interstitial H in amorphous In-Sn-Zn oxide (In:Sn:Zn = 1:1:1), 150-atom sample no. 3 | r²SCAN (remark: a learned potential made the glass; not checked against measurements; the RPA puts such levels lower in energy; the trap may ionise in a larger cell) | transition level below conduction band (+1/-1, between each charge's most stable site) -0.62 eV
F_O in amorphous Ga-Zn oxide (Ga:Zn = 5:1), at an O position whose bonds measured 1.81 and 1.92 Å to Ga and 2.02 Å to Zn before the defect was introduced | HSE06 (relaxed in HSE06) (remark: a learned potential made the glass; not checked against measurements; one site in one model; the ion has left its site, so it's more like an interstitial near a neutral vacancy) | transition level below conduction band (+1/-1) -0.35 eV
O interstitial defect in amorphous Ga2O3, at a site where it relaxes in charge state 0 to a peroxide ion, with O–Ga bonds of 1.95 and 1.97 Å on one O and 1.91 and 2.03 Å on the other | HSE06 (remark: a learned potential made the glass; not checked against measurements, and a related check on crystals missed; a single hole may be bound too weakly; one site in one model; includes a lasting rearrangement of the glass) | transition level below conduction band (-1/-2) 2.04 eV | transition level above valence band (-1/-2) 1.54 eV
O interstitial defect in a low-density amorphous InGaZnO4 network (5.53 g cm⁻³), at a site where it rests at charge 0 as a peroxide ion, with O bonded to Zn at 1.89 Å, In at 2.10 Å, and O bonded to Ga at 1.88 Å, Zn at 2.13 Å | HSE06 (remark: a learned potential made the glass; not checked against measurements, and a related check on crystals missed; the RPA puts such levels lower in energy; one site in one model) | transition level below conduction band (0/-2) 1.08 eV
F_O in amorphous Ga-Zn oxide (Ga:Zn = 1:2), O site, d(O–Ga) = 1.89, 1.95 Å and d(O–Zn) = 2.09, 2.15 Å in the pristine structure | HSE06 (remark: a learned potential made the glass; not checked against measurements; one site in one model; may include the glass's own relaxation) | transition level below conduction band (+1/-1) -0.16 eV
oxygen vacancy in 1:1:4 amorphous In-Ga-Zn oxide (In:Ga:Zn cation ratio), independent structural model 4 with 156 atoms | DD-PBE0 (remark: a learned potential made the glass; not checked against measurements; corrected for the glass's own relaxation) | transition level below conduction band (+2/0, between each charge's most stable site) 0.43 eV
nitrogen substituting for oxygen in amorphous indium gallium zinc oxide (In:Ga:Zn = 3:1:1), where the host O had one 1.92 Å bond to Zn and two bonds to In of 2.06 and 2.08 Å | r²SCAN (remark: a learned potential made the glass; not checked against measurements, and a related check on crystals missed; the RPA puts such levels lower in energy; one site in one model; includes a lasting rearrangement of the glass) | transition level below conduction band (+1/-1) 0.31 eV